| Crystal | System | Method | Remark | Result |
|---|---|---|---|---|
| the reaction cyclo[CCCH2CHCHCHCHCH]* + O* → cyclo[CCCH2CHCCHCHCH]* + OH* on Rh(100) | - | optB88-vdW//rev-vdW-DF2 | not checked against measurements | energy of reaction with all species adsorbed separately 0.04 eV |
| reaction Ta(N(CH3)2)5(NH3)* → Ta(HN(CH3)2)(N(CH3)2)4(NH2)* on N-terminated ε-TaN(10-11) | - | RPBE//rev-vdW-DF2 | this method puts whole depositions too far uphill | energy of reaction with all species adsorbed separately -1.30 eV |
| AlH(CH3)2I* → AlH(CH3)2* + I* on Al/Cu-terminated θ-CuAl2(101) | - | rev-vdW-DF2 | this method puts whole depositions too far uphill; a bond is so stretched that an adsorbate may be little more than its pieces | energy of reaction with all species adsorbed separately -0.02 eV |
| hydroxylated α-Al2O3(0001), with 15.3 bridging OH per nm² | reaction O-H* + Ga2Cl6 → O-Ga2Cl5* + HCl (first ligand exchange), 1.37 nm² cell | HSE06-D3(BJ)//r2SCAN+rVV10 | not checked against measurements; other bonds change too | reaction energy ΔE, separated reactants → separated products -1.29 eV; E(adsorbed products) − E(separated reactants), before desorption -2.05 eV; desorption energy E_des (gaseous product) 0.77 eV |
| otherwise H-covered Si(001)-2×1 | reaction SnH3* + H* → SnH2* + H2(g) (elimination from an adsorbed fragment; the group's H leaves with the other site's H) at the two atoms of one dimer (Si-SnH3 and Si-H), 2.36 nm² cell | rev-vdW-DF2//r2SCAN+rVV10 | not checked against measurements; a state may be no true minimum; the path's product lies well above the lowest | energy of reaction to the adsorbed products, without desorption 1.91 eV; desorption energy of the gaseous byproduct 0.05 eV |
| dissociation step SiC(CH3)(NCH3)2(ad) → MeC(NMe)2(ad) + Si(ad) on Ni(111) | Me-amd: N,N'-dimethylacetamidinate | r2SCAN+rVV10//rev-vdW-DF2 | not checked against measurements | energy of reaction with all species adsorbed separately -1.74 eV |
| a-SnO2 | reaction Sn-O + NH3 → Sn-NH2 + H-O of one molecule with one Sn-O bond, at one 2.05 Å bond picked for a low transition state, with the attacked Sn bonded to 5 O, and the leaving O to 3 Sn at angles of 106° and 126° to the bond | PBE0-D3(BJ) on r2SCAN+rVV10 geometries | the same calculation in r2SCAN+rVV10 missed its lab check on reaction energies; a learned potential made the glass; other bonds change too; the search is unsure in glasses with a metal; the attacked bond doesn't fully break | ΔEr with respect to the isolated gas molecule and the empty glass host (exothermic if < 0) -0.27 eV |
| MoBr4* + SiH3* → MoBr3* + SiH3Br* on Si-terminated h-MoSi2(10-11) | - | r2SCAN+rVV10//rev-vdW-DF2 | this method puts whole depositions too far uphill; the surface itself rearranges | energy of reaction with all species adsorbed separately 0.76 eV |
| the reaction N2O* → N2* + O* on Ir(111) precovered with 3.1 acac per nm² | 1.61 nm² cell, acac: acetylacetonate | rev-vdW-DF2 | not checked against measurements; an adsorbed state may be short-lived; the layer rearranges into a lower form than its reference; the layer has a lower arrangement that the search missed; the search may have missed a lower arrangement of the layer | energy of reaction with all species adsorbed separately -1.48 eV |
| a-ZrSiO4 | reaction Si-O + NH3 → Si-NH2 + H-O of one molecule with one Si-O bond, at one 1.67 Å bond picked for a low transition state, with the attacked Si bonded to 4 O, and the leaving O to 1 Si and 2 Zr at angles of 98° and 105° to the bond | r2SCAN on r2SCAN+rVV10 geometries | the same calculation in r2SCAN+rVV10 missed its lab check on reaction energies; a learned potential made the glass; other bonds change too; the search is unsure in glasses with a metal | ΔEr with respect to the isolated gas molecule and the empty glass host (exothermic if < 0) -0.55 eV |
| Ta(110) with 4.9 Cl/nm² on the terrace | etch step *TaO + *Cl → TaOCl(g) (the Ta is an adatom, and takes Cl from the terrace), 1.23 nm² cell | rev-vdW-DF2//r2SCAN+rVV10 | not checked against measurements; its electronic state is in doubt | ΔE_rxn with the product adsorbed in its lowest-energy form found -0.23 eV |
| the reaction Si2H6* → 2 SiH3* on Si-terminated CoSi2(111) precovered with 0.7 iPr-dad per nm² | 1.49 nm² cell, iPr-dad: 1,4-diisopropyl-1,4-diazabutadiene | rev-vdW-DF2 | not checked against measurements | energy of reaction with all species adsorbed separately -1.60 eV |
| Si36O75H6 model of amorphous SiO2 with a 1:6 OH-to-Si ratio | reaction Si-O + H2S → Si-SH + H-O of one molecule with one Si-O bond, at one 1.59 Å bond picked as typical, with the attacked Si bonded to 4 O, and the leaving O to 2 Si at an angle of 172° to the bond | rev-vdW-DF2 on r2SCAN+rVV10 geometries | the same calculation in r2SCAN+rVV10 missed its lab check on reaction energies; the glass is a bond-switching model; the attacked bond doesn't fully break | ΔEr with respect to the isolated gas molecule and the empty glass host (exothermic if < 0) 1.58 eV |
| a-La2O3 | reaction La-O + HCl → La-Cl + H-O of one molecule with one La-O bond, at one 2.46 Å bond picked as typical, with the attacked La bonded to 7 O, and the leaving O to 4 La at angles of 104°, 106° and 135° to the bond | r2SCAN+rVV10 | this method missed its lab check on reaction energies; a learned potential made the glass; other bonds change too; the search is unsure in glasses with a metal; the molecule falls apart with no barrier; the attacked bond doesn't fully break; includes a lasting rearrangement of the glass | ΔEr with respect to the isolated gas molecule and the empty glass host (exothermic if < 0) -1.46 eV |
| HCN* dissociation to CN* + H* on the (110) face of Al-terminated D0₂₃ (ZrAl3-type) ZrAl3 | - | optB88-vdW//rev-vdW-DF2 | not checked against measurements | energy of reaction with all species adsorbed separately 0.27 eV |
| hydroxylated (101) surface of α-cristobalite SiO2, 4.9 OH nm⁻², all single silanols | reaction O-VO(OiPr)2* + O → O-VO(OiPr)(OCMe2)* + OH (hydrogen abstraction by a radical; following O-H* + VO(OiPr)3 → O-VO(OiPr)2* + iPrOH; the grafted V is bonded to one O of the surface), 1.63 nm² cell | ωB97M-V//r2SCAN+rVV10 | not checked against measurements | reaction energy ΔE, separated reactants → separated products -1.98 eV |
| elementary step *CH3CH(CH3)NC(CH2)NCH(CH2)CH2 → *CH3C(CH3)NC(CH2)NCH(CH2)CH2 + *H on the Ni/Si-terminated (010) facet of NiSi in the cell setting with b < a < c | - | optB88-vdW//rev-vdW-DF2 | not checked against measurements | energy of reaction with all species adsorbed separately 0.28 eV |
| the reaction AlH(Cp)* → AlH* + (Cp)* on Al-terminated NiAl(100) | - | RPBE//rev-vdW-DF2 | this method puts whole depositions too far uphill; an adsorbate's ring lies on the surface, and has nearly left its metal | energy of reaction with all species adsorbed separately -0.92 eV |
| elementary step CCCC(CF)O* → CCCC(C)O* + F* on the Al/Cu-terminated η2-CuAl(001) surface, with cell axes ordered b < c < a | - | rev-vdW-DF2 | not checked against measurements; the surface itself rearranges | energy of reaction with all species adsorbed separately -2.14 eV |
| Hf(NH)I3* → Hf(NH)I2* + I* on Hf/N-terminated HfN(100) | - | optB88-vdW//rev-vdW-DF2 | this method puts whole depositions too far uphill | energy of reaction with all species adsorbed separately 0.49 eV |
| H abstraction from CH3OH* to give CH2OH* and H* on Mo(321) bearing 1.2 PhEt per nm² | 1.67 nm² cell, PhEt: ethylbenzene | r2SCAN+rVV10//rev-vdW-DF2 | not checked against measurements | energy of reaction with all species adsorbed separately -0.85 eV |
| decomposition of adsorbed SiH3CH3 to adsorbed SiH2CH3 and adsorbed H on silicon-terminated tetragonal WSi2(112) with 14.5 extra silicon atoms preadsorbed per square nanometer | 1.24 nm² cell | optB88-vdW//rev-vdW-DF2 | not checked against measurements; the surface itself rearranges; the layer rearranges into a lower form than its reference; an adsorbed state may be short-lived; the search may have missed a lower arrangement of the layer | energy of reaction with all species adsorbed separately -1.24 eV |
| elementary step CH2C(OH)CHCO* + * → CH2C(O)CHCO* + H* on Pt(111) | - | r2SCAN+rVV10//rev-vdW-DF2 | not checked against measurements | energy of reaction with all species adsorbed separately 0.01 eV |
| the reaction Sc(N(CH3)2)* → Sc(CH3NCH2)* + H* on Sc/Si-terminated ScSi(010) (axes c < a < b) | - | rev-vdW-DF2 | this method puts whole depositions too far uphill | energy of reaction with all species adsorbed separately -0.46 eV |
| α-AlF3(01-12) at its fivefold site | ligand transfer F* + BCl3 → Cl* + BFCl2, which hands Cl to a top Al atom (originally bonded to 5 F; already with 1 Cl in place of as many F), 1.92 nm² cell | HSE06-D3(BJ)//r2SCAN+rVV10 | not checked against measurements; other bonds change too; the ligand ends on another atom | reaction energy from the most strongly bound state found to the separated products 1.06 eV |
| decomposition of surface-bound SiI3N(CH3)2 to surface-bound N(CH3)2 and SiI3 on silicon-terminated Mo5Si3(110) | - | optB88-vdW//rev-vdW-DF2 | not checked against measurements | energy of reaction with all species adsorbed separately -1.59 eV |
| amorphous Si2N2O with 1.7 NH2, 3.4 OH and 3.4 NH per nm² | reaction NH2* + H2O → OH* + NH3 (surface group's replacement), 1.18 nm² cell | r2SCAN+rVV10 | not checked against measurements; its edge-sharing tetrahedra may be unusually reactive; one patch of a glass that a learned potential made | overall reaction energy ΔE (isolated reactants → isolated products) -0.29 eV; energy of reaction with all products still adsorbed, relative to the isolated reactants -0.52 eV; desorption energy of the gaseous byproduct 0.23 eV |
| elementary step SiH3CH3* → SiH2CH3* + H* on the Si-terminated (10-12) surface of TaSi2 at a preadsorbed Si coverage of 11.8 nm⁻² | 1.53 nm² cell | optB88-vdW//rev-vdW-DF2 | not checked against measurements | energy of reaction with all species adsorbed separately -1.10 eV |
| O3(ads) → O2(ads) + O(ads) on Ru(10-15) at an O precoverage of 8.9 nm⁻² | 1.35 nm² cell | r2SCAN+rVV10//rev-vdW-DF2 | not checked against measurements; an adsorbed state may be short-lived; it may split as it lands; the layer rearranges into a higher form than its reference, and a lower one may exist; the search may have missed a lower arrangement of the layer | energy of reaction with all species adsorbed separately -2.68 eV |
| β-Si3N4(0001) terminated with 6.0 NH2/nm² and 6.0 NH/nm² | etch step (*N)2(*NH)Si(NH2) + HCl(g) → (*N)2(*NH)SiCl + NH3(g) (HCl replacing NH2), 1.50 nm² cell | rev-vdW-DF2//r2SCAN+rVV10 | not checked against measurements | overall reaction energy, separated reactants to separated products -0.43 eV; energy of the adsorbed products relative to the separated reactants, before desorption -0.67 eV; desorption energy of the product molecule 0.24 eV |
| the reaction AlI2* → AlI* + I* on Al-terminated Ni2Al3(10-11) | - | optB88-vdW//rev-vdW-DF2 | this method puts whole depositions too far uphill | energy of reaction with all species adsorbed separately -0.52 eV |
| reaction SiHC(CH3)(NCH3)2* → Me-amd* + SiH* on Co(0001) | Me-amd: N,N'-dimethylacetamidinate | r2SCAN+rVV10//rev-vdW-DF2 | not checked against measurements; its magnetic state may differ from rev-vdW-DF2's | energy of reaction with all species adsorbed separately -1.63 eV |